[r2SCAN] Pd2AuTl (#131), at 6 GPa: (V − V0)/V0 = -3.879 %